Task: estimate the LAK on r²SCAN geometries result for an In atom (bonded to 5 O at 2.08 to 2.22 Å) in amorphous indium-gallium oxide (1:1 In:Ga) (quenched structure 6, no defects) (remark: such values missed their lab check, which had only other elements; a learned potential made the glass).
Answer: ¹¹⁵In NQCC (C_Q) -113 MHz

Task: estimate the HSE06 on r²SCAN geometries result for an In atom (bonded to 5 O; 3.37 Å from the defect) at interstitial H (charge -1; as H on metal; nearest metals Ga at 1.8 Å, In at 1.9 Å, Zn at 3.0 Å, In at 3.4 Å and In at 3.4 Å) in a-In–Ga–Zn–O with cation ratio In:Ga:Zn = 3:1:1 (remark: such values missed their lab check, which had only other elements; a learned potential made the glass; usually not the lowest form at this charge).
Answer: ¹¹⁵In NQCC (C_Q) -70 MHz

Q: What does r2SCAN meta-GGA give for an In atom (bonded to 6 O; 3.64 Å from the defect) at interstitial H (charge -1; as a hydroxyl; nearest metals In at 2.5 Å, In at 2.7 Å, In at 2.8 Å, Ga at 2.8 Å and Ga at 2.9 Å) in a-In–Ga–Zn–O with cation ratio In:Ga:Zn = 10:1:1 (remark: such values missed their lab check, which had only other elements; a learned potential made the glass; it may ionize in a larger cell; metals trap two of the electrons, and in HSE06 such forms are almost never as stable as charge +1)?
A: The ¹¹⁵In NQCC (C_Q) is -99 MHz and the EFG asymmetry parameter η is 0.15.

Q: What does r2SCAN meta-GGA give for an In atom (bonded to 6 O; 3.49 Å from the defect) at an O vacancy holding one H (charge -1; as H on metal; the missing O was bonded to 2 In and 1 Ga; nearest metals In at 1.9 Å, In at 2.1 Å, Ga at 2.4 Å, Ga at 3.3 Å and Ga at 3.4 Å) in a-In–Ga–Zn–O with cation ratio In:Ga:Zn = 3:2:1 (remark: such values missed their lab check, which had only other elements; a learned potential made the glass; it may ionize in a larger cell; metals trap two of the electrons, and in HSE06 such forms are almost never as stable as charge +1)?
A: The ¹¹⁵In NQCC (C_Q) is -297 MHz and the EFG asymmetry parameter η is 0.42.

Task: estimate the LAK on r²SCAN geometries result for an In atom (bonded to 6 O; 3.85 Å from the defect) at an O vacancy (charge +2; the missing O was bonded to 4 In; nearest metals In at 2.3 Å, In at 2.4 Å, In at 2.5 Å, In at 2.8 Å and In at 3.0 Å) in amorphous indium-gallium oxide (2:1 In:Ga) (remark: such values missed their lab check, which had only other elements; a learned potential made the glass; the sign means little, as η is near 1).
Answer: ¹¹⁵In NQCC (C_Q) -258 MHz

Q: What does LAK on r²SCAN geometries give for an In atom (bonded to 5 O; 2.86 Å from the defect) at an O vacancy holding two H (charge +2; as one H on metal and a hydroxyl; the missing O was bonded to 3 In; nearest metals In at 2.0 Å, In at 2.3 Å, In at 2.7 Å, Zn at 2.8 Å and In at 3.5 Å) in amorphous indium-zinc oxide (5:1 In:Zn) (remark: such values missed their lab check, which had only other elements; a learned potential made the glass)?
A: The ¹¹⁵In NQCC (C_Q) is 200 MHz.

Q: What does HSE06 on r²SCAN geometries give for an In atom (bonded to 6 O; 3.70 Å from the defect) at interstitial H (charge -1; as H on metal; nearest metals Zn at 1.6 Å, In at 1.9 Å, Ga at 2.8 Å, In at 2.9 Å and Ga at 3.0 Å) in a-In–Ga–Zn–O with cation ratio In:Ga:Zn = 4:1:1 (remark: such values missed their lab check, which had only other elements; a learned potential made the glass; usually not the lowest form at this charge; includes a lasting rearrangement of the glass; the sign means little, as η is near 1)?
A: The ¹¹⁵In NQCC (C_Q) is -114 MHz.

Task: estimate the r²SCAN with semicore states result for an In atom (bonded to 5 O at 2.06 to 2.41 Å) in amorphous In-Ga oxide (In:Ga = 1:5) (defect-free, quenched sample 4) (remark: such values missed their lab check, which had only other elements; a learned potential made the glass).
Answer: ¹¹⁵In NQCC (C_Q) 148 MHz

Task: estimate the LAK on r²SCAN geometries result for an In atom (bonded to 5 O and 1 H; to 5 O without the defect; 1.89 Å from the defect) at interstitial H (charge -1; as H on metal; nearest metals In at 1.9 Å, Ga at 1.9 Å, Zn at 2.0 Å, Ga at 3.1 Å and Ga at 3.3 Å) in amorphous In-Ga-Zn oxide (In:Ga:Zn = 1:3:2) (remark: such values missed their lab check, which had only other elements; a learned potential made the glass; usually not the lowest form at this charge).
Answer: ¹¹⁵In NQCC (C_Q) 152 MHz

Q: What does LAK on r²SCAN geometries give for an In atom (bonded to 5 O at 2.05 to 2.29 Å) in amorphous indium-gallium oxide (1:2 In:Ga) (quenched structure 8, no defects) (remark: such values missed their lab check, which had only other elements; a learned potential made the glass)?
A: The ¹¹⁵In NQCC (C_Q) is -95 MHz.

Task: estimate the HSE06 on r²SCAN geometries result for an In atom (bonded to 5 O; 3.86 Å from the defect) at an O vacancy with one H 2.6 Å away (charge -1; as H on metal; the missing O was bonded to 2 In and 1 Zn; the metals nearest to the vacant site are Zn at 1.7 Å, In at 1.7 Å, In at 1.9 Å, In at 3.2 Å and Zn at 3.7 Å) in amorphous indium-zinc oxide (1:2 In:Zn) (remark: such values missed their lab check, which had only other elements; a learned potential made the glass; metals trap two of the electrons, and in HSE06 such forms are almost never as stable as charge +1).
Answer: ¹¹⁵In NQCC (C_Q) 201 MHz

Task: estimate the r2SCAN meta-GGA result for an In atom (with a share of the trapped electrons; neighbours O at 2.13, 2.18 and 2.23 Å; H at 2.41 Å; nearest metal Zn at 2.83 Å; 1.41 Å from the defect) at an O vacancy with one H 2.8 Å away (charge -1; as H on metal; the missing O was bonded to 3 In; the metals nearest to the vacant site are In at 1.4 Å, Zn at 2.0 Å, Zn at 2.4 Å, In at 2.5 Å and Zn at 3.2 Å) in amorphous indium-zinc oxide (2:1 In:Zn) (remark: such values missed their lab check, which had only other elements; a learned potential made the glass; the structure isn't a minimum in HSE06; it may ionize in a larger cell; metals trap two of the electrons, and in HSE06 such forms are almost never as stable as charge +1).
Answer: ¹¹⁵In NQCC (C_Q) -301 MHz and EFG asymmetry parameter η 0.55

Task: estimate the r²SCAN with semicore states result for an In atom (bonded to 5 O at 2.03 to 2.46 Å) in amorphous form of In2O3 (quenched structure 7, no defects) (remark: such values missed their lab check, which had only other elements; a learned potential made the glass).
Answer: ¹¹⁵In NQCC (C_Q) 298 MHz

Q: What does r²SCAN with semicore states give for an In atom (bonded to 6 O at 2.12 to 2.31 Å) in a-In–Ga–Zn–O with cation ratio In:Ga:Zn = 2:1:2 (quenched structure 6, no defects) (remark: such values missed their lab check, which had only other elements; a learned potential made the glass)?
A: The ¹¹⁵In NQCC (C_Q) is -108 MHz.

Q: What does HSE06 on r²SCAN geometries give for an In atom (bonded to 5 O; 3.09 Å from the defect) at an O vacancy with one H 2.2 Å away (charge -1; as H on metal; the missing O was bonded to 4 Zn; the metals nearest to the vacant site are Zn at 1.6 Å, Zn at 1.6 Å, Zn at 1.9 Å, Zn at 2.3 Å and Zn at 3.4 Å) in amorphous indium-zinc oxide (1:5 In:Zn) (remark: such values missed their lab check, which had only other elements; a learned potential made the glass; it may ionize in a larger cell; metals trap two of the electrons, and in HSE06 such forms are almost never as stable as charge +1; the sign means little, as η is near 1)?
A: The ¹¹⁵In NQCC (C_Q) is -127 MHz.

Q: What does r2SCAN meta-GGA give for an In atom (bonded to 5 O; 3.94 Å from the defect) at an O vacancy with one H 2.1 Å away (charge -1; as H on metal; the missing O was bonded to 2 In, 1 Ga and 1 Zn; the metals nearest to the vacant site are In at 1.3 Å, In at 2.1 Å, Ga at 2.3 Å, Zn at 2.7 Å and Ga at 3.4 Å) in amorphous InGaZnO4 (cooled at 3 K/ps) (remark: such values missed their lab check, which had only other elements; a learned potential made the glass; metals trap two of the electrons, and in HSE06 such forms are almost never as stable as charge +1)?
A: The ¹¹⁵In NQCC (C_Q) is 168 MHz and the EFG asymmetry parameter η is 0.80.

Q: What does r2SCAN meta-GGA give for an In atom (bonded to 5 O; to 6 O without the defect; 2.48 Å from the defect) at an O vacancy (charge 0; the missing O was bonded to 3 In and 1 Zn; nearest metals In at 2.0 Å, Zn at 2.4 Å, In at 2.5 Å, In at 2.5 Å and In at 3.0 Å) in a-In–Ga–Zn–O with cation ratio In:Ga:Zn = 1:3:6 (remark: such values missed their lab check, which had only other elements; a learned potential made the glass; it may ionize in a larger cell; the sign means little, as η is near 1)?
A: The ¹¹⁵In NQCC (C_Q) is -167 MHz and the EFG asymmetry parameter η is 0.96.

Task: estimate the LAK on r²SCAN geometries result for an In atom (bonded to 5 O; 3.18 Å from the defect) at interstitial H (charge +1; as a hydroxyl; nearest metals Zn at 2.4 Å, Zn at 2.5 Å, Zn at 2.5 Å, Zn at 2.7 Å and In at 3.2 Å) in amorphous In-Ga-Zn oxide (In:Ga:Zn = 1:1:4) (remark: such values missed their lab check, which had only other elements; a learned potential made the glass).
Answer: ¹¹⁵In NQCC (C_Q) 251 MHz

Q: What does LAK on r²SCAN geometries give for an In atom (bonded to 6 O; 3.69 Å from the defect) at an O vacancy (charge 0; the missing O was bonded to 1 In, 2 Ga and 1 Zn; nearest metals Ga at 1.5 Å, Zn at 1.7 Å, Ga at 2.3 Å, In at 2.3 Å and Ga at 3.5 Å) in a-In–Ga–Zn–O with cation ratio In:Ga:Zn = 1:4:1 (remark: such values missed their lab check, which had only other elements; a learned potential made the glass)?
A: The ¹¹⁵In NQCC (C_Q) is -301 MHz.

Q: What does r2SCAN meta-GGA give for an In atom (bonded to 6 O; 3.73 Å from the defect) at an O vacancy holding one H (charge -1; as H on metal; the missing O was bonded to 3 In and 1 Zn; nearest metals In at 2.0 Å, In at 2.0 Å, Zn at 2.3 Å, In at 2.7 Å and Zn at 3.2 Å) in a-In–Ga–Zn–O with cation ratio In:Ga:Zn = 4:2:3 (remark: such values missed their lab check, which had only other elements; a learned potential made the glass; it may ionize in a larger cell; metals trap two of the electrons, and in HSE06 such forms are almost never as stable as charge +1)?
A: The ¹¹⁵In NQCC (C_Q) is -206 MHz and the EFG asymmetry parameter η is 0.12.

Task: estimate the LAK on r²SCAN geometries result for an In atom (bonded to 4 O at 2.05 to 2.15 Å) in amorphous indium-gallium oxide (3:1 In:Ga) (quenched structure 8, no defects) (remark: such values missed their lab check, which had only other elements; a learned potential made the glass).
Answer: ¹¹⁵In NQCC (C_Q) 215 MHz

Task: estimate the LAK on r²SCAN geometries result for an In atom (bonded to 6 O at 2.04 to 2.41 Å) in a-In–Ga–Zn–O with cation ratio In:Ga:Zn = 1:2:1 (quenched structure 8, no defects) (remark: such values missed their lab check, which had only other elements; a learned potential made the glass).
Answer: ¹¹⁵In NQCC (C_Q) -311 MHz

Q: What does r²SCAN with semicore states give for an In atom (bonded to 5 O at 2.03 to 2.52 Å) in a-In–Ga–Zn–O with cation ratio In:Ga:Zn = 5:1:6 (quenched structure 7, no defects) (remark: such values missed their lab check, which had only other elements; a learned potential made the glass)?
A: The ¹¹⁵In NQCC (C_Q) is 268 MHz.

Q: What does LAK on r²SCAN geometries give for an In atom (bonded to 6 O; 3.44 Å from the defect) at an O vacancy with one H 5.5 Å away (charge +1; as H on metal; the missing O was bonded to 1 In and 2 Ga; the metals nearest to the vacant site are Ga at 1.8 Å, Ga at 2.1 Å, In at 2.3 Å, Ga at 2.8 Å and Ga at 3.3 Å) in a-In–Ga–Zn–O with cation ratio In:Ga:Zn = 2:3:1 (remark: such values missed their lab check, which had only other elements; a learned potential made the glass)?
A: The ¹¹⁵In NQCC (C_Q) is -297 MHz.